DFT results

According to PET-OMat-S (machine-learned potential), a neutral Mo vacancy in 3R-MoTe2 [R3m] (36-atom cell, Mo-rich) (remark: doubtful: it includes the strain energy of another functional's geometry) has a defect formation energy of 3.49 eV.
At the GGA-PBEsol level, neutral antisite niobium on the hafnium sublattice in orthorhombic HfTaNbC3 [Imm2, No. 44] (30-atom cell, from the pure elements) shows a defect formation energy of 0.85 eV.